Simulation summary

At the DFT-PBEsol level, the (100) surface of InGa3Al2N6 (C2) (9.6 Å film) shows an electron affinity of 4.3 eV.
At the SCAN level, ordered ZrSe0.5S0.5 (#74) shows a density of states within about 0.4 eV of the Fermi level of 0.584 states/eV per atom.